Computed values

Calculations on a neutral Ti vacancy (VTi) in Ti6Ni7Al16 in Fm-3m (29-atom host supercell) with DFT-HSE06 yield a density of states within about 0.4 eV of the Fermi energy of 0.329 states/eV per atom.
With HSE12s, we obtain for a (100) slab of SrAuIn in Pnma (11.5 Å thick film) a calculated VBM–CBM gap of 0.00 eV.
Calculations on Ga substituting for Al (GaAl) in AgCuAl2S4 in I-42m (1 in every 8 substituted) with optB86b-vdW yield a calculated largest eigenvalue gap in the neighborhood of the Fermi level of 1.165 eV and a calculated HOMO-LUMO gap of 1.165 eV.
Calculations on InAl4N2P3 in R3m with SG4 (remark: doubtful: it includes the strain energy of another functional's geometry) yield an E_f of -0.42 eV atom⁻¹.
With PET-OMAD-S (machine-learned potential), we obtain for ordered Sn0.75Ge0.25Se in P4/mmm a mean atomic volume of 25.2 Å³ per atom.
With GAM, we obtain for Ir substituting for Pt (IrPt) in Hf6PtSn in Pm-3 (1 in every 4 substituted) a density of states within about 0.4 eV of the Fermi energy of 1.109 states/eV per atom.
Calculations on a (001)-oriented slab of Pd3AuSn (ca. 9 Å thick, in the ordered crystal's own setting, outermost Sn sites occupied by In) with HISS yield a work function of 4.88 eV.
Calculations on Rh5NiAl6 in Immm with PET-OMat-S (machine-learned potential) yield an E_f of -0.99 eV atom⁻¹.
With DFT-PBEsol, we obtain for a neutral Tl vacancy (VTl) in FrTl2F7 in Cmmm (30-atom host supercell) a M_tot per cell of 3 Bohr magnetons and a largest on-site spin moment of 0.494 Bohr magnetons.
With DFT-HSE06, we obtain for a (001) slab of Sc2NO in C2/c (11.1 Å thick film) a calculated VBM–CBM gap of 0.00 eV.
With r2SCAN+D3(BJ), we obtain for an ultrathin sheet of HfSSe in P2_1/m (2-layer slab) a cleavage energy E_cl of 0.34 J m⁻².
Calculations on FeRuRh8Ni2 in Cm with DFT-r2SCAN yield a volumetric mass density of 11.45 g/cm³, an average nearest-neighbor distance ⟨d_NN⟩ of 2.617 angstrom, a length of lattice vector a of 5.361 angstrom, a lattice parameter b of 8.544 angstrom, a cell parameter along the c axis of 7.077 angstrom and an angle between the a and c axes of the conventional cell of 100.9 degrees.
With DFT-r2SCAN, we obtain for a neutral B vacancy (VB) in hP16-WB3 in P6_3/mmc (48-atom host supercell) an average outward relaxation of the first-neighbor shell around the defect of 0.029 angstrom and a maximum change in position of a host atom of 0.123 angstrom.
With DFT-PBEsol, we obtain for ordered Ba0.5Ca1.5Pt3Cu in R3m a mean atomic volume of 18.3 Å³ per atom.
With DFT-r2SCAN, we obtain for a neutral Ta antisite on the Mo site (TaMo) in Ta3Mo in Fm-3m (32-atom host supercell) a density of states within about 0.4 eV of the Fermi energy of 1.086 states/eV per atom.
Calculations on a (010) slab of Ca3Zn2Si4 in C2/m (6.1 Å thick film) with r2SCAN+rVV10 (remark: doubtful: the cell's symmetry or starting geometry may have kept it from a lower structure) yield a work function of 3.82 eV.